DFT results

Hg₈CoAs₇P₈ [P1] was studied in r2SCAN+rVV10, where its average volume per atom equals 23 A^3/atom. yttrium oxyorthogermanate(101̄) [C2/c] was studied in r2SCAN, where its specific surface energy equals 1.0 J/m^2. Within r2SCAN, NbLuSi [P4/nmm] is found to have a mass density of 8.30 g cm⁻³, a ΔE vs. competing phases of -28 meV atom⁻¹, a cohesive energy per atom of 5.84 eV per atom and a DOS(EF) of 0.40 per eV per atom. Within r2SCAN, ZnBaOSe [P6₃mc] is found to have an E_form of -2.0 eV per atom. Within r2SCAN+rVV10, La2SnTe [I41/amd] is found to have a net magnetic moment μ of 0.0 μB/atom. Within r2SCAN, AlGaZnTe₄ [I4̄] is found to have an E_form of -0.5 eV per atom. Within r2SCAN, CdRh₃Hf₂(101̄3) [P3̄m1] is found to have a work function Φ of 4.3 eV. Within r2SCAN, AgPd₂Ca₂ [Immm] is found to have an average volume per atom of 22 A^3/atom. CuAu-I ordered In₀.₅Ga₀.₅As [P4̄m2] was studied in HSE06, where its computed minimum vertical gap between the valence and conduction bands equals 0.63 eV and its computed E_gap with SO coupling equals 0.50 eV. Experimentally, In0.5Ga0.5As (alloy, F-43m) has a band gap of 0.72 eV (polycrystal, 300 K, direct, n = 5e16 to 2.5e18 cm-3, photoconductivity). Within r2SCAN, AlAu₃Pd₄ [I4/mmm] is found to have a net magnetic moment μ of 0.0 μB/atom. Within r2SCAN, GaZn₃Zr₂ [R3̄m] is found to have a rigidity modulus of 74 GPa and a Young's modulus of 184 GPa. Within the RPA on formation and cohesion (on r2SCAN's orbitals), Pt₃Ge₄ [R3̄m] is found to have a RPA formation energy of -0.32 eV per atom and an atomisation energy per atom within the random phase approximation (RPA) of 4.92 eV per atom. PbSr₄As₄(110) [P4̄3n] was studied in r2SCAN+rVV10, where its specific surface energy equals 0.9 J/m^2. Sc₂GeP [Cmcm] was studied in HSE06, where its mass density equals 4.24 g cm⁻³ and its ΔE vs. competing phases equals 8 meV atom⁻¹. Within r2SCAN, GaZn₂Ca₃(010) [C2/c] is found to have a specific surface energy of 0.5 J/m^2. Within HSE06, CdAg₂SiSe₄ [I4̄2m] is found to have a computed VBM–CBM gap of 1.4 eV.